Calculated properties

Crystal  Symmetry  Functional  Remark  Result
monoclinic Rb2SbClF6  C2/m  DFT (r2SCAN)  -  electron effective mass 1.10 m₀
monoclinic CaICl  C2/m  r²SCAN+rVV10  -  second-order elastic constant C46 -2.6 GPa
monoclinic Ca2AlGeP  P21/m  DFT (r2SCAN)  -  electron effective mass along [010] 0.14 m₀; electron effective mass in a direction tilted 5 degrees from the perpendicular to the ab plane 0.42 m₀; effective mass of electrons at an angle of 5° to the crystallographic a axis 1.1 m₀
triclinic La(SeO3)F  P-1  DFT (r2SCAN)  -  nearest-neighbour Se–O distance 1.67 Å; nearest-neighbour La–F distance 2.34 Å
orthorhombic TlBa2LaO5  Cmc21  DFT (r2SCAN)  -  average QTAIM atomic volume of Tl 18.4 Å^3; average QTAIM atomic volume of Ba 23.6 Å^3; average QTAIM atomic volume of La 18.6 Å^3; average QTAIM atomic volume of O 15.5 Å^3
rhombohedral Y7NBr12  R-3  r²SCAN+rVV10  -  ρλ product along the least favorable axis 174 ×10⁻¹⁶ Ω m²
rhombohedral TaNbAuC  R3m  DFT (r2SCAN)  -  tantalum electric field gradient (V_zz) 7.23 ×10²¹ V/m²; EFG asymmetry parameter η at the Ta site 0.00; abs(C_Q) for Ta 554 MHz; frequency of the uppermost Ta NQR line 119 MHz; niobium electric field gradient (V_zz) 2.72 ×10²¹ V/m²; EFG asymmetry parameter η at the Nb site 0.00
orthorhombic RbLiCe2S4  Cmcm  r²SCAN+rVV10  -  E_hull 0.0 meV per atom; cohesive energy 5.04 eV per atom; density ρ 3.97 g/cm3
trigonal PrGeBO5  P31  DFT (r2SCAN)  -  ΔE(VB1–VB2) 0.03 eV
Zr2Ta  Cm  DFT (r2SCAN)  -  free-carrier plasma frequency 3.50 eV; r.m.s. Fermi speed 2.78 ×10⁵ m/s; ρλ 12.0 ×10⁻¹⁶ Ω m²; lowest plasma frequency ω_p 2.80 eV; max. plasma freq. 4.46 eV; product of bulk resistivity and mean free path (ρ_0λ) along the optimal axis 8.07 ×10⁻¹⁶ Ω m²
monoclinic Au2Ge  C2/m  DFT (r2SCAN)  -  nearest-neighbour Au–Ge distance 2.63 Å
tetragonal Fr2TaSCl5  I4mm  hybrid DFT (HSE06)  -  calculated VBM–CBM gap 3.41 eV
cubic Mo6AlSn  Pm-3  DFT (r2SCAN)  -  DOS at E_F 0.55 per eV per atom
ZnCrSnSe4  Imma  DFT (r2SCAN)  metallic, and in good metals electrons carry most of the heat  Pugh ratio (K/G) 2.52; longitudinal sound velocity 4.19 km/s; shear sound velocity 2.14 km/s; average sound speed v_avg 2.39 km/s; Debye characteristic temperature 250 K; minimum lattice thermal conductivity κ_min 0.58 W m⁻¹ K⁻¹
hexagonal GdHg3  P63/mmc  DFT (r2SCAN)  -  elastic shear modulus 17.2 GPa; Young's modulus 47.4 GPa; Poisson coefficient 0.38; density ρ 13.2 g/cm3; bulk modulus (K) 66.6 GPa; universal elastic anisotropy (A_U) 0.47
tetragonal SmRhSi3  I4mm  DFT (r2SCAN)  -  real permittivity ε′ at 633 nm 0.15; dielectric loss factor ε″ at 633 nm wavelength 24
monoclinic Cs2Ag2ThS4  C2/m  hybrid DFT (HSE06)  -  calculated smallest direct gap 2.34 eV; calculated band gap including spin-orbit coupling 2.34 eV; calculated spin-orbit-corrected direct band-gap energy 2.34 eV
tetragonal Mn(AsF6)2  I-42d  r²SCAN+U  -  elastic shear modulus 6.6 GPa; Young's modulus 17.7 GPa; Poisson coefficient 0.35; density ρ 3.34 g/cm3; bulk modulus (K) 19.9 GPa; universal elastic anisotropy (A_U) 11
triclinic (H3O)C2O2Cl2F·5H2O  P-1  r²SCAN+rVV10  -  hole mass m_h at 7° off the b-axis 11 m₀; hole mass m_h at 10 degrees from [101] 16 m₀
monoclinic Bi4Ti3O12  C2/m  DFT (r2SCAN)  -  second-order elastic constant C44 21.4 GPa; second-order elastic constant C55 72.1 GPa; second-order elastic constant C66 61.0 GPa; second-order elastic constant C15 -38.2 GPa; second-order elastic constant C25 -31.8 GPa; second-order elastic constant C35 -38.1 GPa
orthorhombic Ni3Pt  Pmm2  DFT (r2SCAN)  -  absorption cross section per unit volume of a small sphere in water from 400 to 700 nm 14 μm²/μm³; absorption cross section per unit volume of a small sphere in water from 700 to 1350 nm 3.2 μm²/μm³
trigonal Cs2RbBi2Cl9  P321  r²SCAN with spin–orbit coupling  -  r2SCAN band gap with spin-orbit coupling 2.40 eV
hexagonal Mg2Pt3Ge  P63/mmc  DFT (r2SCAN)  -  free-carrier plasma frequency 4.14 eV; r.m.s. Fermi speed 6.05 ×10⁵ m/s; ρλ 18.4 ×10⁻¹⁶ Ω m²; lowest plasma frequency ω_p 3.37 eV; max. plasma freq. 5.37 eV; product of bulk resistivity and mean free path (ρ_0λ) along the optimal axis 11.6 ×10⁻¹⁶ Ω m²
tetragonal CdZnGe2P4  I-4  DFT (r2SCAN)  -  phosphorus electric field gradient (V_zz) -7.32 ×10²¹ V/m²; EFG asymmetry parameter η at the P site 0.81